Computed values

Within r2SCAN+rVV10, ZrTeSeS (P21/m) is found to have an ωp of 0.81 eV, a root mean square (RMS) electron velocity on the Fermi surface of 3.24 ×10⁵ m/s, a product of resistivity and mean free path of 295 ×10⁻¹⁶ Ω m², a smallest principal plasma frequency of 0.34 eV, a largest principal plasma frequency of 1.17 eV and a ρ × λ (best axis) of 203 ×10⁻¹⁶ Ω m².
SnTa3C2 (P6_3/mmc) was studied in r2SCAN, where its ωp equals 4.74 eV, its root mean square (RMS) electron velocity on the Fermi surface equals 5.81 ×10⁵ m/s, its product of resistivity and mean free path equals 13.3 ×10⁻¹⁶ Ω m², its smallest principal plasma frequency equals 4.06 eV, its largest principal plasma frequency equals 5.05 eV and its ρ × λ (best axis) equals 11.9 ×10⁻¹⁶ Ω m².
Within r2SCAN, La2Ru3IrGe4 (P-4m2) is found to have an ωp of 3.79 eV, a root mean square (RMS) electron velocity on the Fermi surface of 5.03 ×10⁵ m/s, a product of resistivity and mean free path of 19.1 ×10⁻¹⁶ Ω m², a smallest principal plasma frequency of 3.01 eV, a largest principal plasma frequency of 5.01 eV and a ρ × λ (best axis) of 13.1 ×10⁻¹⁶ Ω m².
Within r2SCAN, Y4ZrCu5 (P4/mmm) is found to have an ωp of 4.16 eV, a root mean square (RMS) electron velocity on the Fermi surface of 4.51 ×10⁵ m/s, a product of resistivity and mean free path of 14.1 ×10⁻¹⁶ Ω m², a smallest principal plasma frequency of 3.17 eV, a largest principal plasma frequency of 4.58 eV and a ρ × λ (best axis) of 11.8 ×10⁻¹⁶ Ω m².